DFT results

When Pd3Au [I4/mmm] (at 2 GPa) is calculated with r2SCAN+SOC, the N(E) within ~0.2 eV of EF is 1.433 states/eV per atom and the mean carrier speed at the Fermi energy is 2.510 10⁵ m/s. When Ta5V [P4/mmm] is calculated with LDA, the N(E) within ~0.2 eV of EF is 1.372 states/eV per atom. When PdTe2 [P-3m1] (-2% uniaxial strain along [11-20]) is calculated with rev-vdW-DF2, the N(E) within ~0.2 eV of EF is 0.518 states/eV per atom, the mean carrier speed at the Fermi energy is 6.305 10⁵ m/s, the strain energy is 2.397 meV/atom and the uniaxial stress (tension positive) is -1.468 GPa. When Sn2TiSe4S2 [C2/m] is calculated with rev-vdW-DF2, the N(E) within ~0.2 eV of EF is 0.200 states/eV per atom. We ran HSEsol on HfMo2Si6 [C222] (remark: doubtful: the average over energy may be far from the value at the Fermi level itself, and can even change the other way) and found that its N(E) within ~0.2 eV of EF is 0.138 states/eV per atom. We ran optB88-vdW on Ir2CuAl6 [P-3m1] and found that its N(E) within ~0.2 eV of EF is 0.443 states/eV per atom. When Nb2GaC [R3m] is calculated with PBEsol, the N(E) within ~0.2 eV of EF is 0.389 states/eV per atom and the mean carrier speed at the Fermi energy is 4.774 10⁵ m/s. We ran r2SCAN-L on V2Pd [P4/nmm] and found that its N(E) within ~0.2 eV of EF is 0.908 states/eV per atom. When CdSiN2 [I-4m2] is calculated with rev-vdW-DF2, the N(E) within ~0.2 eV of EF is 0.118 states/eV per atom. We ran PBEsol on TiCrN [P4/nmm] and found that its N(E) within ~0.2 eV of EF is 0.608 states/eV per atom, its shear modulus (VRH average) is 165.4 GPa, its modulus of elasticity (Hill average) is 414.1 GPa, its elastic constant C11 is 503.8 GPa, its elastic constant C12 is 166.7 GPa and its elastic constant C13 is 162.2 GPa. When La3CuGe3 [Imm2] (-3% biaxial strain in the (001) plane) is calculated with PBEsol, the N(E) within ~0.2 eV of EF is 0.766 states/eV per atom, the strain energy is 19.38 meV/atom and the half-trace of the in-plane stress tensor (compression negative) is -4.536 GPa. When Hf2Ta2CN3 [P4mm] is calculated with PBEsol, the N(E) within ~0.2 eV of EF is 0.318 states/eV per atom, the shear modulus (VRH average) is 174.4 GPa, the modulus of elasticity (Hill average) is 440.0 GPa, the elastic constant C11 is 545.3 GPa, the elastic constant C12 is 279.4 GPa and the elastic constant C13 is 125.6 GPa. When ZrFe5 [F-43m] (at 5 GPa) is calculated with OFR2, the N(E) within ~0.2 eV of EF is 0.640 states/eV per atom, the spin polarization near the Fermi level is -19.12 % and the maximum local spin moment is 2.916 Bohr magnetons. When Zn2YSnN [P4/mmm] (on the lattice of Mg2YSnN) is calculated with LDA, the N(E) within ~0.2 eV of EF is 0.181 states/eV per atom. We ran AM05 on ScPtPd2 [P4/mmm] and found that its N(E) within ~0.2 eV of EF is 0.757 states/eV per atom and its mean carrier speed at the Fermi energy is 3.587 10⁵ m/s. We ran r2SCAN on ErMo5 [P4/mmm] and found that its N(E) within ~0.2 eV of EF is 1.151 states/eV per atom, its spin polarization near the Fermi level is -36.19 % and its maximum local spin moment is 2.851 Bohr magnetons. When Cu7Ge [Fm-3m] is calculated with r2SCAN+SOC (remark: doubtful: the k-mesh, or the interpolation on it, may be too coarse), the N(E) within ~0.2 eV of EF is 0.255 states/eV per atom. We ran HSE12+SOC on WPt4Al3 [P4/mmm] and found that its N(E) within ~0.2 eV of EF is 0.332 states/eV per atom. When BaAlGaSn2 [I-4m2] (on the lattice of BaMgGaSn2) is calculated with r2SCAN, the N(E) within ~0.2 eV of EF is 0.352 states/eV per atom, the free-carrier plasma energy averaged over all directions is 4.609 eV, the free-carrier plasma energy in the ab plane is 4.779 eV, the free-carrier plasma energy in the c direction is 4.248 eV, the orientation-averaged ρλ product is 20.21 10⁻¹⁶ Ω m² and the basal-plane ρλ is 19.62 10⁻¹⁶ Ω m². We ran HISS on 2H-NbSe2 [P63/mmc] (+3% biaxial strain in the (0001) plane) and found that its N(E) within ~0.2 eV of EF is 0.835 states/eV per atom. When NiAlGe [F-43m] is calculated with HSE06, the N(E) within ~0.2 eV of EF is 0.272 states/eV per atom and the mean carrier speed at the Fermi energy is 11.20 10⁵ m/s. We ran HSE06 on CuPt4 [I4/m] (+1.6% biaxial strain in the (001) plane) and found that its N(E) within ~0.2 eV of EF is 0.576 states/eV per atom, its strain energy is 3.683 meV/atom and its half-trace of the in-plane stress tensor (compression negative) is 2.547 GPa. We ran AM05 on V6AlZn [Pm-3] and found that its N(E) within ~0.2 eV of EF is 1.883 states/eV per atom. We ran r2SCAN on Zr3Cu2NiGa3 [P-62m] and found that its N(E) within ~0.2 eV of EF is 0.433 states/eV per atom. When ZrNb2CN2 [Imm2] is calculated with r2SCAN+rVV10, the N(E) within ~0.2 eV of EF is 0.312 states/eV per atom. We ran LDA on CoNiAl2 [P4/mmm] (on the lattice of CoNiZn2) and found that its N(E) within ~0.2 eV of EF is 0.361 states/eV per atom and its mean carrier speed at the Fermi energy is 5.388 10⁵ m/s. We ran OFR2 on Ru5Al [P-6m2] and found that its N(E) within ~0.2 eV of EF is 0.735 states/eV per atom. We ran LDA on CdPb2As2 [R-3m] and found that its N(E) within ~0.2 eV of EF is 0.268 states/eV per atom. When TiVGe [P4/nmm] is calculated with PBEsol+SOC, the N(E) within ~0.2 eV of EF is 0.556 states/eV per atom. When B1 InAs (-4.5% uniaxial strain along [110]) is calculated with OFR2, the N(E) within ~0.2 eV of EF is 0.526 states/eV per atom, the mean carrier speed at the Fermi energy is 7.856 10⁵ m/s and the uniaxial stress (tension positive) is -3.698 GPa. We ran SOGGA11 on VRu [P4/nmm] and found that its N(E) within ~0.2 eV of EF is 0.856 states/eV per atom and its mean carrier speed at the Fermi energy is 3.527 10⁵ m/s. When TaRu3Al2 [P4/mmm] is calculated with r2SCAN, the N(E) within ~0.2 eV of EF is 0.350 states/eV per atom.